Computed values

PBE run on ordered Zr0.5Ti0.5N [R-3m], (11-20)-oriented surface, t_film = 4.7 Å (remark: doubtful) finished: density of electronic states g(E) within roughly 0.2 eV on either side of the Fermi level = 0.561 states/eV per atom
r2SCAN run on WMoGeSi3 [Amm2], (010) surface, 9.2 Å film (remark: doubtful) finished: density of electronic states g(E) within roughly 0.2 eV on either side of the Fermi level = 0.448 states/eV per atom